DFT results

Compound, Space group, System, Functional, Remark, Result
Sr₂InSn, P2₁/m, "La-on-Sr substitution (next to 4 In and 3 Sn), 1 in 16", HSE12s, -, density of states within about 0.4 eV of the Fermi level 0.432 states/eV per atom
TiTe, P4/nmm, "sheet, 1 layer", PBEsol+DMFT, -, largest lasting moment of a d shell in the paramagnet 0.228 μB; largest instantaneous moment of a d shell 1.652 μB; mass enhancement of the quasiparticles 1.245
Cd2HgS2Se, Cmc21, "(100) surface, 12.6 Å film", HISS, -, theoretical band gap 2.32 eV
Li₂CuSn₂ (101), I4₁/amd, 8.6 Å film, HSE06, -, theoretical band gap 0.00 eV
Y₅NiPb₃, P6₃/mcm, "neutral antisite Y on the Ni sublattice, 36-atom cell", r2SCAN, -, mean outward shift of the defect site's first shell of neighbours 0.477 Å; largest shift of a host atom 0.560 Å
TaTiSi₂ (112̄0), R3̄m, 3.6 Å film, r2SCAN, -, surface energy 1.85 J/m2
Hf₂PtGa₂ (001), C2/m, 8.6 Å film, optB88-vdW, doubtful: it includes the strain energy of another functional's geometry, surface energy 1.84 J/m2
RbSrCl₂Br (100), P4/mbm, 11.4 Å film, SCAN, -, ionization energy 6.95 eV
PdPtNi₃, Pm, -, r2SCAN, -, volume 12.7 Å³/atom
Mo₆CoPt, P4/mmm, "neutral antisite Mo on the Co sublattice, 32-atom cell, from the pure elements", PBEsol, -, formation energy 1.25 eV
HfNi₂Si₂, I4/mmm, "Pb-on-Ni substitution, 10% Pb", mBEEF, -, density of states within about 0.4 eV of the Fermi level 0.387 states/eV per atom
Mo₂GeSi₃, P4mm, "Al-on-Ge substitution, 1 in 4", vdW-DF3-opt2, -, density of states within about 0.4 eV of the Fermi level 0.227 states/eV per atom
Co₃Zn, R3̄m, -, PBEsol, -, volume 11.0 Å³/atom
Rb2Cs2Au8AsP3, C222, -, PBEsol, -, onset of strong absorption (10 per μm) 1.268 eV; reflectance at 589 nm 41.02 %; extinction coefficient at 589 nm 2.103; refractive index at 193 nm 1.515; extinction coefficient at 193 nm 1.169
Mg₃AlB₈, P6/mmm, "neutral antisite Mg on the Al sublattice, 48-atom cell", LDA, -, density of states within about 0.4 eV of the Fermi level 0.204 states/eV per atom
Co₂N (100), Pnnm, 8.4 Å film, r2SCAN, doubtful: it includes the strain energy of another functional's geometry, surface energy 2.25 J/m2